crystal & symmetry & theory & remark & E_f [eV per atom] \\
\hline
InGaNSb & No. 160 & GGA-PBEsol & - & 0.10 \\
ordered Cs0.5K0.5GeI3 & No. 160 & WC & doubtful: it includes the strain energy of another functional's geometry & -0.97 \\